Simulation summary

crystal  case  theory  remark  result
reaction in water in which HF and H3O⁺ jointly split the Ta–N bond of a TaO(OH)2-NHTaO(OH)2 cluster mimicking an oxidized tantalum nitride surface  3 further explicit waters, etchant at 1 mol/L, its parts already together, a path on which the metal first binds the new group  r2SCAN-D4/SMD//B3LYP-D4  this method missed its lab check; includes the metal's uptake of water; the metal may hold too few waters; forms with a further bridge, which can be much lower, were left out  relative Gibbs energy of the pre-reactive complex (25 °C, separated reactants as zero) -115.5 kJ mol⁻¹; free energy of TS1 (Ta–F formation with H transfer) relative to the isolated reactants at 25 °C -100.6 kJ mol⁻¹; Gibbs free energy of the intermediate (bond intact, new non-water ligand on the metal) relative to the separated reactants at 25 °C -162.8 kJ mol⁻¹; G(TS2) − G(separated reactants) for the Ta–N bond-breaking step at 25 °C -111.5 kJ mol⁻¹; ΔG of the product complex vs. separated reactants (25 °C) -219.8 kJ mol⁻¹
single Ru atom on freestanding 1T-PtSe2 monolayer with two Se vacancies at nearest sites on opposite faces  at the transition state for passing through  r2SCAN+rVV10  -  energy required to deform the sheet 1.26 eV
a-InGaZnO4 (low density, 4.75 g/cc)  Zn atom (neighbours O at 1.82, 1.88 and 1.91 Å; nearest metal Zn at 3.08 Å; 2.15 Å from the defect) at an O vacancy (charge +1; the missing O was bonded to 1 In and 3 Zn; nearest metals In at 2.1 Å, Zn at 2.1 Å, Zn at 2.4 Å, Zn at 3.0 Å and Zn at 3.1 Å)  HSE06 on r2SCAN geometries  not checked against measurements; a learned potential made the glass; it may ionize in a larger cell; the isotropic part lacks core polarization; this form is never the stable one in HSE06  contact hyperfine coupling to the Zn-67 nucleus 7.7 MHz; smallest-magnitude principal component of the zinc-67 hyperfine interaction 5.2 MHz; ⁶⁷Zn hyperfine principal value (intermediate in magnitude) 7.1 MHz; principal ⁶⁷Zn hyperfine coupling constant of largest magnitude 10.9 MHz
elemental silicon (Si)  substitutional Ag (AgSi), charge +1  PBEsol  rough, as its electronic state depends on the k-points; the force constants are rough; sensitive to a small gap between the defect's levels  Ag–Si stretching force constant for the 4 nearest Si neighbors 4.6 eV/Å²